First-principles data

Co3Pt (I4/mmm); r²SCAN; total magnetic moment per atom 1.52 μB/atom
ordered RbMg$_{0.5}$Cd$_{0.5}$F$_3$ (Fm-3m, No. 225), -2% biaxial strain in the (001) plane; r2SCANh; theoretical smallest valence-to-conduction band gap at the same k-point 7.010 eV
Sc$_4$C$_3$ (I-43d, No. 220), +1.5% biaxial strain in the (001) plane; PET-OMat-S+D3(BJ) (machine-learned potential); atomic volume 13.2 Å³ per atom
Cr3AlN2 (P63/mmc); SevenNet-l3i5 (machine-learned potential); atomic volume 10.8 Å³ per atom